Computed values

1. Zr3GaN2 (P63/mmc), Al substituting for Ga, 1 in 6: r²SCAN+SOC near-Fermi-level density of states (DOS, window half-width ≈ 0.4 eV) 0.409 states/eV per atom
2. TaNbCN (P6_3mc): optB88-vdW near-Fermi-level density of states (DOS, window half-width ≈ 0.4 eV) 0.317 states/eV per atom
3. MnCo2Al4 (R-3m), Hf_Mn, 1-in-6 replacement: BEEF-vdW near-Fermi-level density of states (DOS, window half-width ≈ 0.4 eV) 0.478 states/eV per atom, spin polarization ratio near the Fermi energy -4.33 %, total spin moment per cell 3.087 μB, maximum atom-resolved spin moment 2.819 μB
4. Sn2Ge5C (Pm): SG4 near-Fermi-level density of states (DOS, window half-width ≈ 0.4 eV) 0.182 states/eV per atom
5. Ba2CaAu (R3m), Rb substituting for Ba (12-fold site), 7.14% Rb: HISS near-Fermi-level density of states (DOS, window half-width ≈ 0.4 eV) 0.927 states/eV per atom
6. Ti3Se4 (P6_3/m), N_Se (6-fold site), 1-in-16 replacement: r²SCAN+D3(BJ)-ATM (remark: doubtful: the average over energy may be far from the value at the Fermi level itself, and can even change the other way) near-Fermi-level density of states (DOS, window half-width ≈ 0.4 eV) 0.563 states/eV per atom
7. Sc4AsS4 (I4/m), Ge substituting for As, 1 in 4: DFT (PBEsol) near-Fermi-level density of states (DOS, window half-width ≈ 0.4 eV) 0.314 states/eV per atom
8. Sc2Ga2Al (P4/mbm), neutral Al_Sc, 30 atoms/cell: HISS near-Fermi-level density of states (DOS, window half-width ≈ 0.4 eV) 0.348 states/eV per atom
9. V11Ir (C2/m): HISS+SOC near-Fermi-level density of states (DOS, window half-width ≈ 0.4 eV) 0.920 states/eV per atom
10. Pt3PdTe8 (C2/m), neutral Te vacancy (site 2 of 3), 36-atom cell: DFT (PBEsol) near-Fermi-level density of states (DOS, window half-width ≈ 0.4 eV) 0.439 states/eV per atom
11. Ca2LaFe3O9 (P-3m1): BEEF-vdW near-Fermi-level density of states (DOS, window half-width ≈ 0.4 eV) 0.341 states/eV per atom, spin polarization ratio near the Fermi energy -49.01 %, maximum atom-resolved spin moment 2.824 μB
12. Ni15SiAl16 (Fm-3m): TM near-Fermi-level density of states (DOS, window half-width ≈ 0.4 eV) 0.377 states/eV per atom
13. Hf2Se3Te (C2/m), neutral Vac_Se (site 2 of 3), 24 atoms/cell: r²SCAN+D3(BJ) near-Fermi-level density of states (DOS, window half-width ≈ 0.4 eV) 0.298 states/eV per atom
14. theta-Al2Cu (I4/mcm): DFT-LDA near-Fermi-level density of states (DOS, window half-width ≈ 0.4 eV) 0.337 states/eV per atom
15. La8P3Se5 (R-3m): r²SCAN+rVV10 near-Fermi-level density of states (DOS, window half-width ≈ 0.4 eV) 0.422 states/eV per atom
16. Zr3Mn8Ga (P3m1), neutral Vac_Zr (next to 1 Ga, 12 Mn and 3 Zr), 36 atoms/cell: HSE06 hybrid DFT near-Fermi-level density of states (DOS, window half-width ≈ 0.4 eV) 0.494 states/eV per atom, spin polarization ratio near the Fermi energy -30.47 %
17. ε-W2C, Pb_W, 1-in-18 replacement: MS-PBEl near-Fermi-level density of states (DOS, window half-width ≈ 0.4 eV) 0.495 states/eV per atom
18. Ti3Nb3Ge4 (C2), Al_Ge (site 1 of 3), 1-in-12 replacement: N12 near-Fermi-level density of states (DOS, window half-width ≈ 0.4 eV) 0.512 states/eV per atom
19. Mg2RhGa (P6_3/mmc), Si_Ga, 1-in-8 replacement: GAM near-Fermi-level density of states (DOS, window half-width ≈ 0.4 eV) 0.478 states/eV per atom
20. NiCu2Al (I4/mmm), Ge_Al, Ge doping level: 11.1%: OFR2 near-Fermi-level density of states (DOS, window half-width ≈ 0.4 eV) 0.435 states/eV per atom
21. Zn2Al3 (P-3m1), neutral B_i, 35 atoms/cell: DFT (PBEsol) near-Fermi-level density of states (DOS, window half-width ≈ 0.4 eV) 0.330 states/eV per atom
22. Nb3Au2 (I4/mmm): LAK near-Fermi-level density of states (DOS, window half-width ≈ 0.4 eV) 0.645 states/eV per atom
23. Y5Sb3 (P6_3/mcm), neutral Vac_Y (8-fold site), 32 atoms/cell: r2SCAN meta-GGA near-Fermi-level density of states (DOS, window half-width ≈ 0.4 eV) 0.691 states/eV per atom
24. Sr2Ir4InSb3 (C222), Ga_Sb (4-fold site), 1-in-9 replacement: DFT (PBEsol) near-Fermi-level density of states (DOS, window half-width ≈ 0.4 eV) 0.548 states/eV per atom